Calculated properties

1. Al$_2$SiO$_5$ in the amorphous state, one H2 molecule: r2SCAN on r2SCAN+rVV10 geometries (remark: not checked against measurements; a learned potential made the glass) barrier to permeation (highest point of the easiest path through the glass, relative to the free gas, median over 5 cells) 1.38 eV